Computed values

rev-vdW-DF2 predicts that Rh(CH₂CHCH₂)(CO)₂ on MnP-type RhSi(011) (axes b < a < c), Si termination, precovered with 12.6 Si per nm² (1.58 nm² cell) (remark: an adsorbed state may be short-lived; the search may have missed a lower arrangement of the layer) has a nearest surface Si distance from adsorbate Rh of 2.40 Å, a nearest surface Si distance from adsorbate C of 1.92 Å, a d_max(Rh-C) within the adsorbate of 2.31 Å, a longest C–C bond in the adsorbed species of 1.52 Å and a C-O bond length of the adsorbed species of 1.16 Å.